Q: What does r2SCAN give for spinel CdFe2O4 (Fd-3m) (temperature: 300)?
A: The four-phonon contribution to the total scattering rate of heat-carrying phonons at 300 K (BTE, r2SCAN) is 6.2 % and the κ-weighted median phonon MFP (r2SCAN, BTE, 300 K) is 55.4 nm.

Q: What does strained cells' stresses (r2SCAN+rVV10) give for CuInSiS4 (#82)?
A: The longitudinal (P-wave) modulus fed into AMSET is 81 GPa.